Calculated properties

According to PBEsol ΔSCF on r2SCAN+rVV10 geometries, a surface O atom (bonded to H and Ga; accepting an H bond from O, donating an H bond to O; 0.1 Å below the adsorbate-free surface's top heavy atom; one of 2 alike) beside the adsorbed product of the step O-H* + ZnEt2 → O-ZnEt* + C2H6 on (3OH + H2O)/GaN(0001) with one adsorbate on each top-layer Ga (at a coverage of 0.95/nm²) (remark: its lab check passed, but had no case like this; the slab has an unscreened polarization field; the surface is metastable, as it has a lower form; the slab's own field lowers the top's lines by roughly 0.2 eV against the substrate's; the product may have lower forms) has an O 1s BE (vs. E_vac of the adsorbate-free surface, one-point calibration to experiment) of 536.41 eV.